| Formula | Space group | System | Functional | Remark | Result | measured |
|---|---|---|---|---|---|---|
| BaAg2PdF6 | C2/m, monoclinic | F self-interstitial | DD-RSH-CAM | further charges may be stable | transition level above valence band (0/-1) 2.02 eV; transition level below conduction band (0/-1) 4.33 eV | - |
| K2AgAs3Se6 | P21/c, monoclinic | Sr on the Ag site | HSE06 | further charges may be stable | transition level above valence band (+1/-1) 1.45 eV; transition level below conduction band (+1/-1) 0.69 eV | - |
| C7H14N2O4 | P-1 | H vacancy | HSE06 | - | transition level above valence band (+1/0) 1.39 eV; transition level below conduction band (+1/0) 4.60 eV; transition level above valence band (0/-1) 2.32 eV; transition level below conduction band (0/-1) 3.67 eV | - |
| MgCN2 | P63/mmc, hexagonal | Al on the Mg site | r2SCAN with HSE06 band edges | further charges may be stable | transition level above valence band (+1/0) 3.45 eV; transition level below conduction band (+1/0) 1.52 eV | - |
| Cu2SiTe3 | Cc, monoclinic | Tb on the Cu site, site 4a at 0 0.09 0 | r2SCAN+rVV10 with HSE06 band edges | further charges may be stable; 4f levels left out | transition level above valence band (+2/0) 0.26 eV; transition level below conduction band (+2/0) 0.61 eV | - |
| diamond cubic Si | - | interstitial Ru | r2SCAN with HSE06 band edges | - | transition level above valence band (+1/0) 0.27 eV; transition level below conduction band (+1/0) 0.87 eV; transition level above valence band (0/-1) 1.08 eV; transition level below conduction band (0/-1) 0.07 eV | Si (Fd-3m): defect level above the valence band = 0.26 eV (for Ru, donor, probably interstitial, activation energy), defect level above the valence band = 0.26 eV (for Ru, donor, interstitial (uncertain)), defect level below the conduction band = 0.22 eV (for Ru, acceptor, interstitial), defect level below the conduction band = 0.14 eV (single crystal, for Ru, acceptor, interstitial, DLTS) |
| CdIn4As4Se | R3m, rhombohedral | interstitial H | HSE06 | - | transition level above valence band (+1/0) 0.43 eV; transition level below conduction band (+1/0) 0.00 eV | - |
| Al4Sb3As | P-43m, cubic | C on the Sb site | HSE06 | - | transition level above valence band (0/-1) 0.06 eV; transition level below conduction band (0/-1) 1.38 eV | - |
| Ca3BN3 | P4/mmm, tetragonal | missing N atom, site 1c at 0.5 0.5 0 | r2SCAN with HSE06 band edges | further charges may be stable | transition level above valence band (+2/+1) 0.88 eV; transition level below conduction band (+2/+1) 0.45 eV; transition level above valence band (+1/0) 1.30 eV; transition level below conduction band (+1/0) 0.02 eV | - |
| ZnWO4 | P2/c, monoclinic | missing W atom | r2SCAN with HSE06 band edges | further charges may be stable | transition level above valence band (-2/-3) 3.31 eV; transition level below conduction band (-2/-3) 1.07 eV; transition level above valence band (-3/-6) 3.39 eV; transition level below conduction band (-3/-6) 1.00 eV | - |
| Au2O3 | Fdd2 | Cl on O's site, site 8a at 0 0 0.06 | HSE06 | - | transition level above valence band (+1/0) 1.73 eV; transition level below conduction band (+1/0) 0.79 eV; transition level above valence band (0/-1) 2.11 eV; transition level below conduction band (0/-1) 0.40 eV | - |
| Cd4ZnS5 | R3m, rhombohedral | S-on-Zn antisite | HSE06 | further charges may be stable | transition level above valence band (+1/0) 0.59 eV; transition level below conduction band (+1/0) 1.61 eV; transition level above valence band (0/-2) 1.95 eV; transition level below conduction band (0/-2) 0.25 eV | - |